Calculated properties

HISS predicts that C_Si near the SiO$_2$/4H-SiC polar-face interfaces (model 3) (site bound to 4 C in 4H-SiC, 1.6 Å from interface 2, where its (000$\bar{1}$) carbon face meets SiO$_2$) (remark: one site in one model; a metastable level in HSE06; the same calculation in HSE06 missed its lab check) has a +2/+1 CTL referenced to the 4H-SiC VBM of 0.40 eV and a +1/0 CTL referenced to the 4H-SiC VBM of 0.26 eV.